First-principles data

Calculations on the reaction Al(CH3CH(CH2)CH3)3Cl* + TiCl3* → Al(CH3CH(CH2)CH3)2Cl* + Ti(CH3CH(CH2)CH3)Cl3* on Al-terminated γ-TiAl(110) with harmonic transition-state theory on RPBE//rev-vdW-DF2 yield a log10 of the backward rate constant in s⁻¹ (300 °C, per site at unit coverages) of 3.9.
Calculations on the reaction TiCpCl3* + H* → TiCl3* + CpH* on Al-terminated Al3Ti(110) with harmonic transition-state theory on rev-vdW-DF2 (remark: this method missed its lab check on barriers; the path may rise further; only an estimate, as no saddle converged) yield a log10 of the backward rate constant in s⁻¹ (300 °C, per site at unit coverages) of 11.5.